Simulation summary

We ran LDA on a neutral La-on-Al antisite in MgLa2Al (P4/mmm) (32-atom cell) and found that its density of states within about 0.4 eV of the Fermi level is 0.884 states/eV per atom.